## ZnAlGaSe3Te [P1]
GGA-PBEsol results
V/N: 25.2 Å³/atom

## TaPtAl [F-43m]
MS2 results
calculated minimum direct energy gap: 0.577 eV